Simulation summary

Be-ZIF (2-Cl, 4-H, 5-H) by r2SCAN-D4 -> bulk modulus B 15.3 GPa
ATO-structured SiGeO4 (number of CF2 bridges = 6) by the DFT code (rVV10) -> bulk modulus B 28.6 GPa, static relative permittivity 4.80, density ρ 2.85 g/cm^3
Be ZIF with Br at position 2 and H at 4 and 5 by the DFT code (rVV10) -> bulk modulus B 15.9 GPa, static relative permittivity 2.34, density ρ 1.54 g/cm^3
Cd-ZIF (2-Cl, 4-N, 5-N) by the DFT code (rVV10) -> bulk modulus B 6.29 GPa, static relative permittivity 2.16, density ρ 1.01 g/cm^3
Be-ZIF (2-F, 4-N, 5-N) by PBE-D3 -> bulk modulus B 14.5 GPa, static relative permittivity 1.92, LCD 10.5 Å
Zn-ZIF (2-F, 4-H, 5-H) by the DFT code (rVV10) -> bulk modulus B 5.92 GPa, density ρ 0.958 g/cm^3
SiGeO4 of TON topology incorporating 6 NH bridging units by the DFT code (rVV10) -> bulk modulus B 30.8 GPa, static relative permittivity 4.65, density ρ 2.55 g/cm^3
SiGeO4 of TON topology incorporating 6 CH2 bridging units by the DFT code (rVV10) -> bulk modulus B 25.4 GPa, static relative permittivity 4.57, density ρ 2.45 g/cm^3
SiO2 of CHA topology incorporating 3 CF2 linkers by the DFT code (rVV10) -> bulk modulus B 35.2 GPa, static relative permittivity 3.24, density ρ 1.76 g/cm^3
compound GaY[Ir(CN)6]2 by the DFT code (rVV10) -> bulk modulus B 23.8 GPa, H2O binding energy 57.7 kJ mol⁻¹, density ρ 2.44 g/cm^3
compound InY[Ir(CN)6]2 by PBE-D3 -> bulk modulus B 32.6 GPa, H2O binding energy 37.4 kJ mol⁻¹, density ρ 2.35 g/cm^3
compound LaY[Rh(CN)6]2 by r2SCAN-D4 -> bulk modulus B 21.7 GPa, H2 binding energy 8.16 kJ mol⁻¹, LCD 4.24 Å
Zn-ZIF (2-Br, 4-N, 5-N) by the DFT code (rVV10) -> bulk modulus B 10.5 GPa, static relative permittivity 2.32, LCD 10.3 Å
laumontite-type SiGeO4 with 1 –S– linkages by the DFT code (rVV10) -> bulk modulus B 24.0 GPa, index of refraction 1.519, static relative permittivity 4.20
GaIn[Ir(CN)6]2 at −0.8% strain by PBE-D3 -> bulk modulus B 35.1 GPa, H2O binding energy 33.3 kJ mol⁻¹, LCD 3.81 Å
Cd ZIF with Cl at position 2 and H at 4 and 5 by PBE-D4 -> bulk modulus B 4.76 GPa, static relative permittivity 2.08, density ρ 1.06 g/cm^3